{"compound": "SiH2Cl2 on clean hexagonal La2O3(0001)", "system": "not dissociated, surface concentration 0.83E14 cm-2", "method": "RPBE-D3//r2SCAN+rVV10", "remark": "not checked against measurements; at best metastable, as a reacted form is lower in r2SCAN+rVV10", "adsorption energy (negative if bound) [eV]": -0.87}
{"compound": "(111)-oriented polar orthorhombic Hf0.5Zr0.5O2 (space group Pca2_1) between short-circuited (0001)-oriented ruthenium electrodes", "system": "thickness: 6 cation planes, alloy: ordered, electrodes: hcp Ru strained to the film, model: abrupt single-domain, P reference: cubic fluorite", "method": "LDA on r2SCAN+rVV10 geometries", "remark": "the same calculation in r2SCAN+rVV10 missed its lab check; includes any change in the interface's bonding", "change in electron barrier height on polarisation reversal (pointing away from the electrode minus towards it) [eV]": -0.18}
{"compound": "F⁻-induced rupture of the Si–Si bond in the model silicon cluster Si(SiH3)(OH)2-SiH3 in water with NH4⁺ present", "system": "3 extra explicit H2O, [preassociated etchant] = 1 M, associative mechanism", "method": "r2SCAN-D4/SMD//B3LYP-D4", "remark": "this method missed its lab check", "Gibbs energy of activation at 25 °C taken as the largest increase from the reactants or any preceding minimum [kJ/mol]": 45.2, "log10 of the Eyring rate constant per bond (s⁻¹) at 25 °C and 1 M preassociated etchant": 4.9}
{"compound": "cubic cobalt monosilicide", "space_group": "No. 198", "system": "rhenium substituting for silicon", "method": "r²SCAN", "remark": "not checked against measurements", "formation energy relative to the most stable Re site in the extreme Co-rich limit, where a native defect has zero formation energy [eV]": 0.00, "formation energy relative to the most stable Re site in the extreme Si-rich limit, where a native defect has zero formation energy [eV]": 3.25, "formation energy above that of the most favorable Re site, for chemical potentials at the middle of their allowed range [eV]": 1.57}
{"compound": "W((CH3)3CN)2(N(CH3)2)2 adsorbed on Si-terminated tetragonal WSi2(112)", "method": "rev-vdW-DF2", "adsorption-induced change in zero-point energy [eV]": 0.18, "adsorbate net charge from Bader charge analysis [e]": -0.57, "ΔWF on adsorption, 1.66 nm² per adsorbate [eV]": -1.34, "highest harmonic wavenumber of the adsorbate [cm^-1]": 3055}
{"compound": "monoclinic HfO2", "space_group": "P21/c", "system": "In on Hf's site, charge 0, spin 1/2, about C1 symmetry, nucleus: Hf with 7 O at 2.05 to 2.25 Å, 2.11 Å from the atom with the most spin", "method": "HSE06", "remark": "a lower, rearranged state exists", "∫(ρ↑ − ρ↓) dV over the atom's Voronoi cell [electrons]": -0.007, "p-projected spin magnetization within the atom's PAW sphere [electrons]": -0.001, "d-projected spin magnetization within the atom's PAW sphere [electrons]": -0.008}
{"compound": "boron replacing aluminum paired with oxygen replacing nitrogen at the 180-degree domain wall on (11-20) in wurtzite AlN", "system": "IDB in the armchair configuration, complex in the +1 charge state occupying (0.333, 0.667, 0) and (-0.333, 0.333, 0) of the nonpolar parent structure, one every 107 Å² of wall", "method": "r2SCAN on r2SCAN+rVV10 geometries", "remark": "not checked against measurements; uncorrected for its images' field, which can attract the wall", "defect-to-DW binding energy (positive means attraction) [eV]": 0.458, "absolute value of the defect energy difference between the two domains [eV]": 0.000}
{"compound": "Si(100)-(2×1), with one H on each dimer atom, then modified (added HCl: 1.7 per nm²)", "system": "recoil ejection of SiH2 from the surface, kick along the outward normal to the group SiH2 as a whole, which has 2 Si-Si bonds to the surface and whose Si lies 1.82 Å below the highest atom, 1.18 nm² cell at 0 K", "method": "r2SCAN molecular dynamics", "remark": "not checked against measurements", "kinetic energy left in the outward centre-of-mass motion of SiH2 once free of the surface, estimated for a recoil of 6.457 eV [eV]": 0.00, "kinetic energy left in the outward centre-of-mass motion of SiH2 once free of the surface, estimated for a recoil of 7.474 eV [eV]": 1.47}